Task: estimate the r²SCAN result for an In atom (with a share of the trapped electrons; neighbours O at 2.13, 2.20, 2.23, 2.35 and 2.46 Å; nearest metal Ga at 2.72 Å; 3.21 Å from the defect) at interstitial H (charge -1; as a hydroxyl; nearest metals Ga at 2.6 Å, Ga at 2.6 Å, Zn at 3.1 Å, Zn at 3.1 Å and Zn at 3.2 Å) in a-InGaZnO4 obtained at a quenching rate of 3 K ps⁻¹ (remark: not checked against measurements; a learned potential made the glass; metals trap two of the electrons, and in HSE06 such forms are almost never as stable as charge +1; includes a lasting rearrangement of the glass; without the cell's charged background, about 0.2 eV higher per unit of positive charge; with the core hole its sign may differ).
Answer: initial-state ΔBE(In 1s) vs. the In mean in the defect-free film 0.20 eV and initial-state indium 1s core-electron binding energy minus that of the same atom without the defect 0.48 eV